DFT results

Within rev-vdW-DF2, HI* → H* + I* on Si-terminated Mo5Si3(110) is found to have a I-H distance in the transition state (breaking bond) of 1.75 Å, a magnitude of the transition state's imaginary frequency (rigid slab) of 365 cm-1, a net Bader charge on the adsorbate in the transition state of 0.01 e and a zero-point correction to the forward barrier of -0.05 eV. Within rev-vdW-DF2, the reaction HI* + O* → OH* + I* on Sc/Si-terminated ScSi(010) (axes c < a < b) is found to have a I-H distance in the transition state (breaking bond) of 1.68 Å, a H-O distance in the transition state (forming bond) of 3.12 Å, a magnitude of the transition state's imaginary frequency (rigid slab) of 38 cm-1, a net Bader charge on the adsorbate in the transition state of -1.36 e and a zero-point correction to the forward barrier of 0.01 eV.